| Compound | Functional | Remark | Result |
|---|---|---|---|
| [11̄0] asymmetric tilt boundary Σ9 (11 11 1̄)/(1̄1̄1) in fcc-Cu | r2SCAN | not checked against measurements | separation energy per unit area with respect to the crystal's relaxed free surfaces 2.51 J m-2; bulk work of separation W_sep for the same planes as the GB 3.40 J m-2 |
| (448̄3) twin in WC-type TaN | r2SCAN | not checked against measurements; a lower structure may exist | separation energy per unit area with respect to the crystal's relaxed free surfaces 4.00 J m-2 |